Computed values

## AgCu2BiF8 in I422
SCAN+rVV10 results
largest atomic spin magnetic moment: 0.768 μB

## In2Ga2P3As in P1, neutral Ga antisite on the In site (GaIn) (site 1 of 4), 32-atom cell
r2SCAN results
calculated largest spacing between adjacent energy levels near the Fermi level: 0.882 eV
calculated occupied-unoccupied gap: 0.882 eV

## LuCo2Ge2 in I4/mmm, Ta substitutional on Lu (TaLu), 1 in 5
PBEsol results
near-Fermi-level density of states (DOS, window half-width ≈ 0.4 eV): 0.655 states/eV per atom

## EuFCl in P4/nmm, S substitutional on Cl (SCl), 1 in 8
PBEsol results
total spin magnetic moment of the cell: 55 μB
largest atomic spin magnetic moment: 6.706 μB

## (001) Ba2MnO4 surface in I4/mmm, 13.1 Å film
r2SCAN results
remark: not the ground state
mean NN distance: 2.157 angstrom
vertical distance between the film's topmost and bottommost nuclei: 10.40 angstrom
minimum nearest-neighbour distance: 1.885 angstrom

## (100) FeCoHfSi2 surface in I-4m2, 5.6 Å film
HSE06 results
calculated electronic band gap: 0.00 eV

## CaZrIr2Al in I-4m2, (100) surface, 6.3 Å film
HSE06 results
remark: doubtful: it includes the strain energy of another functional's geometry
surface energy γ: 1.46 J m-2

## Mg3PdGa2Al3 in P31m, neutral Mg monovacancy (VMg), 27-atom cell
WC results
near-Fermi-level density of states (DOS, window half-width ≈ 0.4 eV): 0.371 states/eV per atom